Formula, Symmetry, Case, Theory, Remark, Result
CaGaSiH, P3m1, on the lattice of CaGaGeH, GW (G0W0 from PBE), -, calculated band gap Eg 0.81 eV
ordered TaS0.5Se1.5, P3m1, -, PBE+D3(BJ), -, E_f -0.91 eV/atom
HfZrGeSiO8, P-1, -, PET-MAD-S 1.6 (machine-learned potential), -, Voigt–Reuss–Hill shear modulus 132.1 GPa; VRH Young's modulus 335.3 GPa; isotropic Poisson ratio (VRH) 0.270; vL (polycrystal) 8.014 km s⁻¹; vt (polycrystal) 4.501 km s⁻¹; Debye temperature (elastic) 679.2 K
carbon (C), Fd-3m, -, MACE-MPA-0 (machine-learned potential), doubtful: it includes the strain energy of another functional's geometry, total energy with respect to the R-3m structure (form 1) 123.5 meV/atom
LiMgN, Pnma, -, PBEsol, -, lowest zone-center optical phonon frequency (negative if imaginary) 164.5 1/cm
MgFe2F8, I422, -, r2SCAN, -, net magnetic moment μ 0.00 Bohr magnetons per atom
Na2PbSiO4, Pmmm, -, PBE+D3(BJ), -, bulk modulus B0 103 GPa
GeSi2, P3m1, -, LDA, -, unit cell dimension a 3.871 Å; c lattice constant 18.95 Å; volumetric mass density 3.478 g/cc; mean NN distance 2.358 Å